rhombohedral SrSiF [R-3m] | DFT-LDA | ΔEf -2.3 eV atom⁻¹
triclinic PbCd5Te3S3 [P1] | SOGGA | ΔEf -0.4 eV atom⁻¹
tetragonal Rb2TeBr4I2 [I4/m] | r2SCAN meta-GGA | ΔEf -1.2 eV atom⁻¹
tetragonal NiZn2Si [I4/mmm] | BLYP | ΔEf 0.1 eV atom⁻¹